PBEsol predicts that the (11-20) surface of LaNiO6I [P312] (10.4 Å film) has a total magnetic moment per atom of 0.11 μ_B/atom.

r²SCAN predicts that Mg on the Sr site (Mg_Sr) in cubic Sr2OsH6 [Fm-3m] (1 in every 8 substituted) has a cell length a of 7.513 Å, a mean dopant–neighbour distance over the 12 closest atoms of 2.596 Å and a relative change in volume per atom of -4.022 %.

SCAN predicts that orthorhombic GaAlBAs3 [Imm2] (remark: doubtful: it includes the strain energy of another functional's geometry) has an E_form of -0.18 eV atom⁻¹.

HSE06 predicts that the neutral O self-interstitial (O_i) in tetragonal CaSO4 [I4_1/a] (24-atom supercell) has a calculated maximum gap around the Fermi energy of 6.990 eV and a calculated electronic gap between occupied and empty levels of 6.990 eV.

r²SCAN predicts that orthorhombic Zr3Ti2Pt [Cmmm] has a mean Zr–neighbor distance (14 nearest neighbors) of 3.139 Å.

PET-MAD-S 1.6 (machine-learned potential) predicts that K substituting for Ba in Ba2Pt8As [Cm] (1 in 6) has a substitutional energy of 2.30 eV.

r²SCAN gives a (110) film of Zr3Se (about 8 Å thick, with Ti for the outermost Zr) a N(E) within ~0.2 eV of EF of 0.942 states/eV per atom, a spin polarization around the Fermi energy of 9.53 % and a largest single-site spin moment (m_max) of 1.233 Bohr magnetons.

HSE12 gives a neutral Pd antisite on the Te site (Pd_Te) in a sheet of PtPd2Te3Se3 (36-atom supercell) (remark: doubtful: the step to a band edge, which was taken from another method's bands, may not hold here) a calculated maximum gap around the Fermi energy of 1.218 eV and a calculated electronic gap between occupied and empty levels of 1.218 eV.